With HSE06+D3, we obtain for monoclinic C6Cl2N2S4 [P21/c, monoclinic] (ε_biax = +2.4% in the (001) plane) (remark: doubtful) an electron effective mass m* of 1.90 m₀.
Calculations on Mn3Sn [P63/mmc] with WC yield a magnetization M of 1.27 μB/atom.
Calculations on orthorhombic Mg8SeTe7 [Pmm2, orthorhombic] with DFT-LDA yield a mh* (harmonic average over directions) of 0.407 m₀.
With r2SCAN+rVV10, we obtain for trigonal Mo3VSe3Te5 [P3m1, trigonal] a magnetization M of 0.08 μB/atom.